Simulation summary

Q: What does PET-OMat-S (machine-learned potential) give for HgNa3 [Fm-3m] (under 6 GPa pressure)?
A: The V/N is 22.2 Å³ per atom.

Q: What does r²SCAN give for CdO6Sc2Sn [P-6m2]?
A: The crystal density is 5.251 g/cm3, the mean nearest-neighbour (NN) spacing is 2.042 angstrom, the lattice constant a is 3.526 angstrom, the c-axis lattice parameter is 12.25 angstrom and the mean bond length between the Sc site and its 6 nearest neighbours is 2.241 angstrom.

Q: What does optB88-vdW give for AuCuSn2 [P3m1] (under biaxial strain of -2.4% in the (0001) plane)?
A: The V/N is 21.1 Å³ per atom.

Task: estimate the GFN1-xTB (tight binding) result for Al3InAs4 [P-43m] (+0.5% uniaxial strain along [110]).
Answer: strain energy 0.081 meV/atom and σ_uniaxial (tensile > 0) 0.255 GPa

Task: estimate the MACE-MPA-0 (machine-learned potential) result for MgO3Zn2 [P6_3mc].
Answer: elastic modulus C44 38.78 GPa, νH 0.351, longitudinal sound velocity vl (polycrystalline) 6.354 km s⁻¹, transverse acoustic velocity vT in polycrystalline form 3.047 km s⁻¹ and Debye temperature (elastic) 441.5 K

Q: What does DFT-LDA give for Ge2Te5Ti2 [P-3m1] (remark: doubtful: it includes the strain energy of another functional's geometry)?
A: The ΔEf is -0.36 eV per atom.

Task: estimate the GGA-PBEsol result for ScNbC2 [R-3m] (+0.5% biaxial strain in the (0001) plane).
Answer: relative change in the (0001) interplanar spacing -0.311 %

Q: What does r²SCAN give for ThAl [Cmcm] (+3.6% uniaxial strain along [100])?
A: The V/N is 27.3 Å³ per atom.